According to r2SCAN+rVV10, the (001) surface of Ga3P2As (C2/m) (10.0 Å film) (remark: doubtful: it includes the strain energy of another functional's geometry) has a surface energy γ of 1.22 J/m^2.

According to r2SCAN+D3(BJ), W<sub>2</sub>NbS<sub>5</sub>Te (Cm) has a density of states within about 0.4 eV of the Fermi energy of 0.360 states/eV per atom.

According to DFT (PBEsol), a beta-iron monoboride(0 0 1) slab (5.9 Å slab) has a density of states within about 0.2 eV of the Fermi energy of 0.610 states/eV per atom, a spin polarization near the Fermi level of -50.37 % and a max. atomic spin moment m<sub>s</sub> of 1.944 μB.

According to DFT-LDA, a tin-for-antimony substitution (SnSb) (site 4 of 5) in Al<sub>3</sub>Ga<sub>3</sub>PSb<sub>5</sub> (Pmm2) (1 of 10 replaced) (remark: doubtful: it includes the strain energy of another functional's geometry) has a ΔE<sub>sub</sub> of 0.73 eV.

At the DFT (PBEsol) level, a molybdenum-for-aluminum substitution (MoAl) in MoSi2-type AlAu<sub>2</sub> (I4/mmm) (1 of 9 replaced) (remark: doubtful) shows a total spin moment m<sub>s</sub> of the cell of 0.840 μB.

At the r2SCAN+SOC level, ZnIrMg (C2/m) shows a density of states within about 0.4 eV of the Fermi energy of 0.486 states/eV per atom.

At the DFT-LDA level, a NiMg<sub>5</sub>(1 0 1) slab (P4/mmm) (9.0 Å slab) shows a computed band gap E<sub>g</sub> of 0.00 eV.

At the DFT (PBEsol) level, a neutral monovacancy (VC) (site 4 of 4) in M-carbon (C) (32-atom cell, μ<sub>i</sub> = μ<sub>i</sub>(pure element)) shows an E<sub>f</sub> of 6.63 eV.

At the r2SCAN+rVV10 level, a chromium-for-ruthenium substitution (CrRu) (site 1 of 2) in Ru<sub>2</sub>SnPbO<sub>6</sub> (R3) (1 of 6 replaced) shows a ΔE<sub>sub</sub> of -3.73 eV.

According to DFT (PBEsol), Sn<sub>2</sub>Fe<sub>2</sub>Ag<sub>4</sub>Se<sub>7</sub>S (Pm) (remark: not the ground state) has a formation energy of -0.17 eV per atom.

At the HSEsol level, the (110) surface of TiV2 (I4/mmm) (10.7 Å film) shows a vacuum work function of 4.85 eV.

According to N12, trigonal barium disilicide (P-3m1) has a density of states within about 0.4 eV of the Fermi energy of 0.441 states/eV per atom.

At the r2SCAN meta-GGA level, MoSnTe<sub>4</sub> (P-6m2) (remark: doubtful) shows a density of states within about 0.4 eV of the Fermi energy of 0.375 states/eV per atom.

At the r2SCAN+rVV10 level, a neutral Nb-on-Si antisite in Nb5Fe4Si4 (I4/m) (26-atom cell) shows a density of states within about 0.4 eV of the Fermi energy of 0.705 states/eV per atom.

According to HSE06 hybrid DFT, a LaSrO<sub>4</sub>(0 1 0) slab (Cm) (6.1 Å slab) has a vacuum work function of 4.71 eV.

At the PET-OMat-S (machine-learned potential) level, Cu<sub>6</sub>SbAsSe<sub>8</sub> (Amm2) shows a highest Γ-point phonon frequency of the simulation cell of 209.9 cm^-1 and an enthalpy of mixing ΔH<sub>mix</sub> from the Pmm2 end members Cu<sub>3</sub>AsSe<sub>4</sub> and Cu<sub>3</sub>SbSe<sub>4</sub> of 1.403 meV per atom.

At the SOGGA level, a titanium-for-zirconium substitution (TiZr) (site 2 of 3) in Al<sub>2</sub>W<sub>3</sub>Zr<sub>3</sub>C<sub>4</sub> (P3m1) (1 of 12 replaced) (remark: doubtful: it includes the strain energy of another functional's geometry) shows a ΔE<sub>sub</sub> of -0.04 eV.

According to DFT (PBEsol), a lithium platinate(0 1 0) slab (C2/m) (13.5 Å slab) has a surface energy γ of 2.78 J/m^2.

At the HISS level, the (110) surface of Sn2GeSi (I-42d) (4.3 Å film, hydrogen-capped) shows an ionization potential of 5.50 eV.

At the TASK level, a (100)-oriented slab of CuAuRb<sub>2</sub>Te<sub>2</sub> (with a thickness of about 8 Å, orientation given in the ordered crystal's own axes) shows an E<sub>vac</sub> − E<sub>CBM</sub> of 1.14 eV.

According to DFT-LDA, TaIrNi4 (F-43m) (remark: doubtful: it includes the strain energy of another functional's geometry) has a formation energy of -0.33 eV per atom.

According to HSE06 hybrid DFT, a neutral Ge vacancy (site 1 of 4) in SnGe4S4Se (Cm) (30-atom cell, from the pure elements) (remark: doubtful: it includes the strain energy of another functional's geometry) has an E<sub>f</sub> of -0.19 eV.

According to OFR2, Cu<sub>2</sub>Ir (P-3m1) has a density of states within about 0.4 eV of the Fermi energy of 0.681 states/eV per atom.

According to r2SCAN meta-GGA, a neutral copper vacancy (VCu) (next to 10 Cu and 2 Sn) in SnCu<sub>7</sub> (Fm-3m) (periodic cell with 32 atoms) has an average outward movement of the atoms coordinating the defect site of -0.011 Å and a largest displacement magnitude among host-lattice atoms of 0.172 Å.